{"compound": "C11b MoSi2(110) / 4 atomic planes of bcc W(110) / C11b MoSi2(110) junction", "system": "listed from the bottom up, matched at 4:10:4 surface cells, strained by up to 0.7%, each crystal's close-packed rows turned from the last one's by 4° then 4°", "method": "DFT-PBEsol", "remark": "the same calculation in r2SCAN missed its lab check; an idealized interface", "work of adhesion (between the W and the upper MoSi2) [J/m²]": 4.77}
{"compound": "C11b MoSi₂(110)/TaN(111)/C11b MoSi₂(110) junction with 7 atomic layers of N-terminated rock-salt TaN", "system": "listed from the bottom up, matched at 3:7:3 surface cells, strained by up to 3.3%, each crystal's close-packed rows turned from the last one's by 19° then 19°", "method": "RPBE", "remark": "the same calculation in r2SCAN missed its lab check; an idealized interface; a layer is distorted or partly rebuilt; counted to the lower form of the bare face", "work of adhesion (between the lower MoSi2 and the TaN) [J/m²]": 1.45, "work of adhesion (between the TaN and the upper MoSi2) [J/m²]": 1.24}
{"compound": "the hcp Ru(0001) / 3 atomic planes of N-terminated rock-salt TiN(111) / hcp Ru(0001) junction", "system": "listed from the bottom up, matched at 9:7:9 surface cells, strained by up to 1.6%, each crystal's close-packed rows turned from the last one's by 19° then 19°", "method": "DFT-PBEsol", "remark": "the same calculation in r2SCAN missed its lab check; an idealized interface", "work of adhesion (between the lower Ru and the TiN) [J/m²]": 3.55}